hexagonal PbK2O3 (P63/mcm), at 600 kelvin by DFT-r2SCAN → median mean free path of heat carriers 13 nm, median group velocity of heat-carrying phonons 2.6 km/s, median relaxation time of heat-carrying phonons 4.5 ps